Computed values

## InVSe3 (P21/m, #11)
r²SCAN+SOC results
magnetocrystalline anisotropy coefficient: 0.016 MJ/m³
MAE: 0.012 meV per magnetic atom